We ran WC on cubic lanthanum aluminium oxide in Pm$\bar{3}$m (uniaxial strain ε = -1.5% along [110]) and found that its electron effective mass is 0.54 m_e.
When AuSbV$_2$O$_7$ in C2 is calculated with LDA+U (remark: doubtful), the electron effective mass is 1.88 m_e.
We ran PBE+U on gamma-copper monobromide in F$\bar{4}$3m and found that its electron effective mass is 0.23 m_e. In the lab, CuBr (F-43m) shows an electron mass of 0.25 m_e (cubic (Td), single crystal).
When hafnium zirconate in Pc (pressurized to 2.5 GPa) is calculated with DFT-PBEsol, the electron effective mass is 1.29 m_e.
When zirconium chloride in P2/c (-3% strain along [100], no Poisson relaxation) is calculated with optB88-vdW (remark: doubtful), the electron effective mass is 2.09 m_e.
When AlNbO4 in Pbcn (-1.2% biaxial strain in the (001) plane) is calculated with DFT-r2SCAN, the electron effective mass is 1.21 m_e.
We ran DFT-PBE on Sr$_2$PtSO$_6$ in C2/m and found that its electron effective mass is 0.82 m_e.
When Ga$_4$PAs$_3$ in Cm is calculated with DFT-r2SCAN, the electron effective mass is 0.07 m_e. Measurements on GaP0.25As0.75 (alloy, F-43m) find an electron mass of 0.15 m_e (5.7e+18 carriers per cm³, 300 K, n-type, reflectivity and Faraday rotation).
When CdGeO$_2$ in P4mm is calculated with DFT (LDA), the electron effective mass is 0.43 m_e.
We ran GLLB-SC on Cd$_2$TiSnO$_6$ in R3 (+2% equibiaxial strain in (0001)) and found that its electron effective mass is 0.38 m_e.
When GaAlN2 in P3m1 (+1.5% biaxial strain in the (0001) plane) is calculated with DFT-PBEsol, the electron effective mass is 0.23 m_e.
We ran DFT-PBE on PbSrHfSnO$_6$ in Pmmm (pressurized to 12 GPa) and found that its electron effective mass is 0.51 m_e.
We ran DFT-PBE on ScPb2SbO6 in Fm-3m and found that its electron effective mass is 0.31 m_e.
When anatase-type tin(IV) oxide in I4$_1$/amd (-4.5% equibiaxial strain in (100)) is calculated with DFT-r2SCAN, the electron effective mass is 0.28 m_e. Experimentally, unstrained SnO2 (P42/mnm) has an electron mass of 0.3 m_e (density-of-states).
We ran GFN1-xTB (tight binding) on 21R-carborundum in R3m (+1.6% equibiaxial strain in (10$\bar{1}$0)) and found that its electron effective mass is 0.58 m_e. Measurements on unstrained SiC (alpha, wurtzite, P63mc) find an electron mass of 0.6 m_e (300 K).
We ran rVV10 on ScGe2SbS5 in P3m1 (remark: doubtful) and found that its electron effective mass is 0.73 m_e.
When Na$_2$TaNbO$_6$ in R3 is calculated with DFT-r2SCAN (remark: doubtful: the k-points may have missed a band edge, or a crossing of bands), the electron effective mass is 2.85 m_e.
We ran PBE+D3 on neighborite (sodium magnesium trifluoride) and found that its electron effective mass is 0.53 m_e.
When Al$_2$PAs in R3m is calculated with BLYP, the electron effective mass is 0.36 m_e.
When B3 zinc monoxide (+5.4% shear, axes [001] and [110]) is calculated with PBE+D4+U, the electron effective mass is 0.19 m_e. In the lab, unstrained ZnO (P63mc) shows an electron mass of 0.28 m_e (density-of-states).
We ran DFT-PBE on InGa2AlO6 in Cm (+1% biaxial strain in the (010) plane) and found that its electron effective mass is 0.25 m_e.
When Pb3ZrTi2O9 in Cmm2 is calculated with PBE+rVV10L (remark: doubtful), the electron effective mass is 1.14 m_e.
When Ge$_4$SSe$_3$ in Pm is calculated with GLLB-SC (remark: doubtful: the k-points may have missed a band edge, or a crossing of bands), the electron effective mass is 0.26 m_e.
We ran DFT-PBE on Na4SnO4 in P-1 (+1% uniaxial strain along [001]) and found that its electron effective mass is 0.38 m_e.
When Sn2SSe3 in P-3m1 (-3% biaxial strain in the (0001) plane) is calculated with PBE+D3(BJ) (remark: doubtful: the gap is so narrow that the bands may be inverted), the electron effective mass is 0.32 m_e.
When calcite-type gallium orthoborate is calculated with DFT-r2SCAN, the electron effective mass is 0.57 m_e.
We ran DFT-PBE on YScInN$_3$ in P3m1 and found that its electron effective mass is 0.48 m_e.
When orthorhombic silicon(IV) selenide (+3% equibiaxial strain in (100)) is calculated with r²SCAN+D3(BJ), the electron effective mass is 0.72 m_e.
We ran PW91 on InAl$_3$O$_6$ in Cm (+1% (001) biaxial strain, out-of-plane dimension fixed) and found that its electron effective mass is 0.33 m_e.
When w-aluminium nitride is calculated with revPBE+D3, the electron effective mass is 0.31 m_e.
When CdZnS$_2$ in P3m1 (+1% equibiaxial strain in (0001)) is calculated with mBJ, the electron effective mass is 0.27 m_e.
When SnSi$_5$Ge$_6$ in C2 is calculated with DFT-r2SCAN (remark: doubtful), the electron effective mass is 0.27 m_e.